First-principles data

## Ga-Zn-O in the amorphous phase (Ga:Zn at. ratio 1:1), Zn atom (bonded to 5 O; to 4 O without the defect; 3.54 Å from the defect) at interstitial H (charge -1; as H on metal; nearest metals Ga at 1.6 Å, Zn at 2.1 Å, Ga at 2.9 Å, Zn at 3.0 Å and Zn at 3.3 Å)
r2SCAN results
remark: not checked against measurements; a learned potential made the glass; usually not the lowest form at this charge; without the cell's charged background, about 0.2 eV higher per unit of positive charge; with the core hole its sign may differ
ΔEB(Zn 1s, initial state) with respect to the pristine-film Zn average: -0.75 eV
Zn 1s binding energy shift in the initial-state approximation, relative to the same atom without the defect: -0.52 eV

## zinc-blende InP (space group F-43m), Na on In's site, net spin 0 μB at charge 0 and 1 μB at charge -1
HISS results
remark: the spin is unsure; from an extrapolated curve; such values missed their lab check
reorganization energy in charge state 0, from the optimized geometry of charge state -1: 1.43 eV

## monoclinic HfO2 (space group P21/c), N on O's site next to a vacancy of O, on the O site with 4 Hf neighbours at a mean 2.20 Å and the O site with 3 Hf neighbours at a mean 2.08 Å, net spin 0 μB at charge +1 and 1 μB at charge 0
HSE06 + one-dimensional multiphonon theory results
remark: other routes probably dominate; such values missed their lab check badly, and real capture can be far faster
electron trapping cross-section at 300 K, direct multiphonon mechanism, trap charge +1 before capture: 1.1e-15 cm²
electron trapping cross-section at 150 K, direct multiphonon mechanism, trap charge +1 before capture: 1.3e-15 cm²
electron trapping cross-section at 450 K, direct multiphonon mechanism, trap charge +1 before capture: 1e-15 cm²
nonradiative electron capture coefficient at 300 K, direct multiphonon emission, for a center initially in charge state +1: 1e-08 cm³/s
activation energy of the electron capture cross-section near 300 K, charge state +1: 0.00 eV

## aqueous conversion of [Sn(C2H4NO2)(OH)(H2O)] (distorted seesaw, singlet, ligand bound by 1 amine N and 1 carboxyl O) to [Sn(C2H4NO2)(OH)] (trigonal pyramidal, singlet, ligand bound by 1 amine N and 1 carboxyl O), balanced by liquid water; ligand, in any protonation state: glycinate
LC-ωPBE-D3(BJ)/SMD//B3LYP-D4 with no outer waters results
remark: not checked against measurements
standard free energy change ΔG° at 25 °C: -10.1 kJ mol⁻¹

## amorphous In-Ga-Zn oxide (In:Ga:Zn = 3:1:2), O atom (bonded to 3 In and 1 Zn; 3.52 Å from the defect) at an O vacancy with one H 2.3 Å away (charge -1; as H on metal; the missing O was bonded to 3 In and 1 Ga; the metals nearest to the vacant site are Ga at 1.8 Å, In at 2.1 Å, In at 2.3 Å, In at 2.7 Å and Zn at 3.0 Å)
LAK on r²SCAN geometries results
remark: such values missed their lab check; a learned potential made the glass; the structure isn't a minimum in HSE06; it may ionize in a larger cell; metals trap two of the electrons, and in HSE06 such forms are almost never as stable as charge +1
NQCC C_Q for ¹⁷O: -3.20 MHz

## the transition state of the gas-phase protolysis SiHCl2NH2 + NH3 → SiCl2(NH2)2 + H2, singlet path
ωB97X-D3(BJ) results
H–H bond-forming distance: 1.09 Å
Mayer BO (H-H, forming): 0.43

## fluorinated α-Al2O3(0001), with 15.3 bridging F per nm², then modified (O replaced by 2 F: 0.7 per nm²), recoil ejection of AlF from the surface, kick along the outward normal to the group AlF as a whole with ligands that it shared with its neighbours, which has 2 Al-O, 3 Al-F and 1 F-Al bonds to the surface and whose Al lies 3.50 Å below the highest atom, 1.37 nm² cell at 0 K
PBEsol on r²SCAN geometries results
remark: not checked against measurements
E_removal (neutral AlF to infinite separation, unrelaxed): 13.69 eV

## GaN (space group P63mc), Be on Ga's site at the threading edge (a-type) dislocation, Burgers vector 1/3⟨11-20⟩, line along [0001], glide plane (1-100), core structure: 8 ring, one defect per 10.4 Å of line
HSE06 on r²SCAN geometries results
remark: the same calculation in r2SCAN missed its lab check in Si
segregation energy to the dislocation with EF at VBM + 0.65 eV, sign chosen so that positive means attraction: 2.39 eV
segregation energy to the dislocation with EF at VBM + 2.84 eV, sign chosen so that positive means attraction: 1.87 eV